First-principles data

According to r²SCAN, YPtSi₂ (space group Immm) has a net magnetization of 0.0 μB per atom.
At the PBE0 level, MgGeO₃ ilmenite shows a net magnetization of 0.0 μB per atom.
At the GGA-PBE level, Co3Sb4O6F6 (space group I-43m) shows a net magnetization of 0.0 μB per atom.
At the r2SCAN+rVV10 level, LaCl (space group R3̄m) (remark: the magnetic order is undecided) shows a net magnetization of 0.5 μB per atom.
At the HSEsol level, LuCuS2 (space group R-3m) shows a net magnetization of 0.0 μB per atom.
At the r2SCAN+rVV10 level, PdGa₂S₄ (space group I4/m) shows a net magnetization of 0.0 μB per atom.
At the r2SCAN+U level, Pb₂FeTaO₆ (space group R3m) shows a net magnetization of 0.0 μB per atom.
According to r2SCAN+U, MgCrMoO4 (space group Imma) has a net magnetization of 0.0 μB per atom.
According to r2SCAN+U, CsFeSi₂O₆ (space group P1) has a net magnetization of 0.0 μB per atom.
According to r²SCAN, LiThMnGe₂ (space group P4₂/mmc) has a net magnetization of 0.7 μB per atom.
According to GGA-PBE, KMn₂O₅ (space group P1̄) has a net magnetization of 0.1 μB per atom.
According to r²SCAN, EuOI (space group P4/nmm) (remark: the magnetic order is undecided) has a net magnetization of 2.0 μB per atom.
According to r²SCAN, RuIr₃ (space group I4/mmm) has a net magnetization of 0.0 μB per atom.
According to r²SCAN, SrCaCdPb (space group F4̄3m) has a net magnetization of 0.0 μB per atom.
According to r²SCAN, Cs₂ZnSnTe₄ (space group I4̄2m) has a net magnetization of 0.0 μB per atom.
According to r²SCAN, ZrSiC₂ (space group P3m1) has a net magnetization of 0.0 μB per atom.
According to GGA-PBE, CsFe₂S₂ (space group I4/mmm) has a net magnetization of 0.0 μB per atom.
At the r²SCAN level, monoclinic Dy2O3 (space group C2/m) (remark: 4f moments left out) shows a net magnetization of 0.0 μB per atom.
At the r2SCAN+rVV10 level, NaBeAs (space group P63/mmc) shows a net magnetization of 0.0 μB per atom.
At the LDA level, NaCdPb2 (space group I4/mmm) shows a net magnetization of 0.0 μB per atom.
According to r2SCAN+rVV10, NaZn₄As₃ (space group R3̄m) has a net magnetization of 0.0 μB per atom.
According to r²SCAN, CaO6 (space group C2/m) has a net magnetization of 0.0 μB per atom.
According to GGA-PBE, BeAlGeN₃ (space group Cc) has a net magnetization of 0.0 μB per atom.
At the r²SCAN level, TlMg(CO₃)₂ (space group R3̄) shows a net magnetization of 0.0 μB per atom.
According to r2SCAN+rVV10, CuNCl (space group Pbam) has a net magnetization of 0.0 μB per atom.
At the GGA-PBE level, Ni₂Mn₅O₁₂ (space group P1̄) shows a net magnetization of 0.6 μB per atom.
At the r2SCAN+rVV10 level, CsTlO₂ (space group R3̄m) shows a net magnetization of 0.0 μB per atom.
According to r²SCAN, Na₃Fe₂S₄ (space group C2/c) has a net magnetization of 0.0 μB per atom.
At the r2SCAN+rVV10 level, Cs₂CaMgBi₂ (space group Pccm) shows a net magnetization of 0.0 μB per atom.
At the r²SCAN level, CaFe2PdO6 (space group C2/c) shows a net magnetization of 0.0 μB per atom.
According to r²SCAN, CaCu₂SiS₄ (space group I4̄2m) has a net magnetization of 0.0 μB per atom.
According to GGA-PBE, K₂Mn₂FeS₄ (space group Ccce) has a net magnetization of 0.0 μB per atom.